RPBE//r2SCAN+rVV10 predicts that the reaction O-H* + O-Sn(NMe2)3* → (O)2Sn(NMe2)2* + HNMe2 (later ligand exchange; following O-H* + Sn(NMe2)4 → O-Sn(NMe2)3* + HNMe2; the grafted Sn is bonded to two O of the surface) on hydroxylated monoclinic HfO<sub>2</sub>(-111) with 2.3 terminal and 2.3 bridging OH/nm² (cell cross-section 1.31 nm² parallel to the surface) (remark: not checked against measurements) has a reaction energy to infinitely separated products (best site among those sampled) of 0.17 eV and a reaction energy ΔE before by-product desorption, products adsorbed of 0.40 eV. PBEsol (partly with r2SCAN force constants) + T-matrix and Boltzmann transport gives substitutional K on the Si site in β-trisilicon tetranitride (space group P6<sub>3</sub>/m) (charge state -3, off-site K (interstitial–vacancy-like), free-carrier scattering neglected, defect concentration 1×10²⁰ cm⁻³, directionally averaged) (remark: the same calculation in r2SCAN missed its lab check on dopants that give free carriers; this method makes the pure crystal's conductivity far too high; rough, as a distortion around the defect is nearly unstable) a lattice thermal conductivity at 300 K with defect scattering from the mass difference only of 153 W/(m·K).